We ran PET-OMat-S (machine-learned potential) on Fe2Ni12InGa (I4/mmm) and found that its polycrystalline shear modulus in the Voigt-Reuss-Hill approximation is 79.97 GPa, its E_VRH is 208.4 GPa, its C11 is 301.1 GPa, its C12 is 82.79 GPa, its C13 is 145.7 GPa and its C33 is 235.2 GPa.
We ran PET-OMat-S (machine-learned potential) on CrTi5ZrN7 (R3m) and found that its polycrystalline shear modulus in the Voigt-Reuss-Hill approximation is 148.4 GPa, its E_VRH is 373.6 GPa, its C11 is 461.5 GPa, its C12 is 165.8 GPa, its C13 is 166.8 GPa and its C33 is 401.3 GPa.
We ran SevenNet-0 (machine-learned potential) on Cs2MnF4 (I4/mmm) and found that its polycrystalline shear modulus in the Voigt-Reuss-Hill approximation is 14.86 GPa, its E_VRH is 38.17 GPa, its C11 is 54.43 GPa, its C12 is 20.44 GPa, its C13 is 18.12 GPa and its C33 is 44.82 GPa.
When monoclinic W3Cu2Al4 (C2/m) is calculated with EAM (force field), the polycrystalline shear modulus in the Voigt-Reuss-Hill approximation is 35.16 GPa, the E_VRH is 95.86 GPa, the polycrystalline Poisson's ratio ν (Hill average) is 0.363, the longitudinal sound velocity v_l (polycrystalline) is 4.280 km s⁻¹, the transverse wave speed c_T in a polycrystalline solid is 1.984 km s⁻¹ and the Debye temperature Θ_D from the average sound velocity is 262.7 K.